First-principles data

* Nb2Co2GaP (I-42d): HSE06 hybrid DFT theoretical density 7.778 g/cm^3, mean distance to the closest neighbouring atom 2.373 angstrom, cell parameter a 5.564 angstrom, lattice constant c 11.16 angstrom, mean bond length between the P site and its 4 nearest neighbours 2.346 angstrom
* Ni3GaVSe8 (R3m): HSE06 hybrid DFT calculated band-gap energy 0.00 eV
* B₂NSb, two-dimensional crystal: HSE06 hybrid DFT conduction band minimum below the vacuum level 4.11 eV
* InGa₃Al₄N₈ (P3m1), +2.25% uniaxial strain along [0001], other dimensions held: EV93 directionally averaged hole effective mass (harmonic mean) 0.811 m0
* K₂TaAlO₆ (P4/mmm), P4/mmm order with 67% unlike pairs: DFT (PBEsol) average DOS within approximately ±0.4 eV of the Fermi level 0.654 states/eV per atom, relative energy vs. Fm-3m ordering 18.05 meV per atom
* Nb₃Zr₂W₃ (Immm), +1.2% shear strain between [100] and [001]: HSE06 hybrid DFT calculated band-gap energy 0.00 eV
* SrPd₂In (Pmma), +2% biaxial strain in the (001) plane: SCAN average DOS within approximately ±0.2 eV of the Fermi level 0.390 states/eV per atom
* BaCaNH (P6₃mc), +1.2% uniaxial strain along [0001]: HSE06 hybrid DFT (remark: doubtful: two programs disagree under PBEsol) maximum distance from Ba to its first-shell neighbors 2.720 angstrom